According to MACE-MPA-0 (machine-learned potential), ReRh₂ [Immm, no. 71] has a bulk modulus of 317 GPa. According to EAM (force field), W₄Ti₃ [R3m, no. 160] has a bulk modulus of 202 GPa.